DFT results

Calculations on a (110)-oriented Co4PdAl5 surface (P4/mmm) (film thickness 6.0 Å) with DFT-PBEsol yield a mean nearest-neighbour distance of 2.446 Å, a distance between the top and bottom atomic planes of the slab of 4.168 Å and a shortest interatomic distance of 2.393 Å.
With DFT (r2SCAN), we obtain for a (10-11)-oriented MgCu6Zn6 surface (P6/mmm) (film thickness 3.8 Å) a mean nearest-neighbour distance of 2.475 Å, a distance between the top and bottom atomic planes of the slab of 2.569 Å and a shortest interatomic distance of 2.397 Å.
Calculations on a (110)-oriented AuCu2Zn surface (Pmmm) (film thickness 4.4 Å) with DFT (r2SCAN) yield a mean nearest-neighbour distance of 2.598 Å, a distance between the top and bottom atomic planes of the slab of 2.415 Å and a shortest interatomic distance of 2.566 Å.
Calculations on a slab cut parallel to the (001) plane of calcium iridate (t ≈ 10 Å, outermost O atoms replaced with S) with DFT-PBEsol yield a mean nearest-neighbour distance of 2.049 Å, a thickness d from the bottommost to the topmost atom of 12.13 Å and a nearest-neighbor distance between a substituted site and the rest of the film of 2.166 Å.
With DFT (r2SCAN), we obtain for a (11-20)-oriented BaCuBi surface (P-6m2) (film thickness 11.6 Å) a mean nearest-neighbour distance of 2.879 Å, a distance between the top and bottom atomic planes of the slab of 9.604 Å and a shortest interatomic distance of 2.562 Å.
With DFT (r2SCAN), we obtain for a (010)-oriented Nb3AsP2 surface (Fdd2) (film thickness 10.7 Å) a mean nearest-neighbour distance of 2.498 Å, a distance between the top and bottom atomic planes of the slab of 9.609 Å and a shortest interatomic distance of 2.378 Å.
Calculations on a (110)-oriented Heusler ScPd2Ga surface (film thickness 15.6 Å) with DFT (r2SCAN) yield a mean nearest-neighbour distance of 2.696 Å, a distance between the top and bottom atomic planes of the slab of 13.57 Å and a shortest interatomic distance of 2.623 Å.
Calculations on a (100)-oriented CdSn4Se5 surface (I4/m) (film thickness 18.6 Å) with DFT (r2SCAN) yield a mean nearest-neighbour distance of 2.738 Å, a distance between the top and bottom atomic planes of the slab of 18.53 Å and a shortest interatomic distance of 2.652 Å.
Calculations on a (100)-oriented BaCuAlSi2 surface (I-4m2) (film thickness 4.3 Å) with DFT (r2SCAN) yield a mean nearest-neighbour distance of 2.590 Å, a distance between the top and bottom atomic planes of the slab of 2.945 Å and a shortest interatomic distance of 2.363 Å.
Calculations on a (010)-oriented Sc2ZrNiAu2Al3 surface (Amm2) (film thickness 6.2 Å) with DFT (r2SCAN) yield a mean nearest-neighbour distance of 2.592 Å, a distance between the top and bottom atomic planes of the slab of 4.613 Å and a shortest interatomic distance of 2.423 Å.
With hybrid DFT (HSE06), we obtain for the (11-20) surface of ScInSe2 (R3m) (7.6 Å film) a mean nearest-neighbour distance of 2.638 Å, a distance between the top and bottom atomic planes of the slab of 6.484 Å and a shortest interatomic distance of 2.531 Å.
Calculations on a (10-10)-oriented LuIrSn surface (P-62m) (film thickness 19.3 Å) with DFT (r2SCAN) yield a mean nearest-neighbour distance of 2.775 Å, a distance between the top and bottom atomic planes of the slab of 17.74 Å and a shortest interatomic distance of 2.677 Å.
With DFT (r2SCAN), we obtain for a (010)-oriented Cu2HgIn2S5 surface (Cm) (film thickness 3.9 Å) a mean nearest-neighbour distance of 2.291 Å, a distance between the top and bottom atomic planes of the slab of 3.094 Å and a shortest interatomic distance of 2.232 Å.
With DFT (r2SCAN), we obtain for a (11-20)-oriented Ta2NbSiC4 surface (P3m1) (film thickness 6.6 Å) a mean nearest-neighbour distance of 1.947 Å, a distance between the top and bottom atomic planes of the slab of 5.168 Å and a shortest interatomic distance of 1.796 Å.
With DFT-PBEsol, we obtain for a (0001)-oriented Sr3MnN3 surface (P6_3/m) (film thickness 5.2 Å) a mean nearest-neighbour distance of 2.063 Å, a distance between the top and bottom atomic planes of the slab of 2.657 Å and a shortest interatomic distance of 1.687 Å.
Calculations on the (110) surface of TiNb4Mo5 (P4/mmm) (6.8 Å film) with DFT (r2SCAN) yield a mean nearest-neighbour distance of 2.733 Å, a distance between the top and bottom atomic planes of the slab of 4.509 Å and a shortest interatomic distance of 2.673 Å.
Calculations on a slab cut parallel to the (001) plane of Cr3Co (slab thickness ca. 8 Å, Miller indices {110} in the underlying cubic lattice, Cu substitution at the outermost Co positions) with DFT-PBEsol (remark: doubtful) yield a mean nearest-neighbour distance of 2.378 Å, a thickness d from the bottommost to the topmost atom of 6.091 Å and a nearest-neighbor distance between a substituted site and the rest of the film of 2.435 Å.
Calculations on an isolated sheet of chromium selenide bromide (Pmmn) (2 monolayers) with rVV10 yield a mean nearest-neighbour distance of 2.543 Å, a thickness d from the bottommost to the topmost atom of 13.60 Å and an average layer-to-layer distance of 7.843 Å.
Calculations on a sheet of In2Te5(II) (C2/c) (3 layers) with rVV10 yield a mean nearest-neighbour distance of 2.870 Å, a thickness d from the bottommost to the topmost atom of 17.88 Å and an average layer-to-layer distance of 6.802 Å.
Calculations on a (111)-oriented Mg6In2N surface (Fm-3m) (film thickness 5.1 Å) with DFT (r2SCAN) yield a mean nearest-neighbour distance of 2.369 Å, a distance between the top and bottom atomic planes of the slab of 2.993 Å and a shortest interatomic distance of 2.149 Å.
Calculations on the (001) surface of Pt2Ni5Ga2 (C2/m) (11.0 Å film) with DFT (r2SCAN) yield a mean nearest-neighbour distance of 2.474 Å, a distance between the top and bottom atomic planes of the slab of 9.130 Å and a shortest interatomic distance of 2.417 Å.
With DFT (r2SCAN), we obtain for the (010) surface of AgSn5 (Cmmm) (7.3 Å film) a mean nearest-neighbour distance of 3.100 Å, a distance between the top and bottom atomic planes of the slab of 4.644 Å and a shortest interatomic distance of 3.054 Å.
With DFT (r2SCAN), we obtain for a (11-20)-oriented BaRh2Zn surface (R3m) (film thickness 10.9 Å) a mean nearest-neighbour distance of 2.625 Å, a distance between the top and bottom atomic planes of the slab of 9.158 Å and a shortest interatomic distance of 2.454 Å.
Calculations on a (11-20)-oriented MgY2CoO6 surface (R-3) (film thickness 5.4 Å) with DFT (r2SCAN) yield a mean nearest-neighbour distance of 1.933 Å, a distance between the top and bottom atomic planes of the slab of 4.928 Å and a shortest interatomic distance of 1.736 Å.